Calculated properties

Q: What does r²SCAN-L give for ordered AgSe0.25S0.75 (Pm, no. 6) (remark: doubtful: the cell and its end members may not have kept one structure)?
A: The energy of mixing from AgSe and AgS in the C2/m structure is 3.658 meV/atom.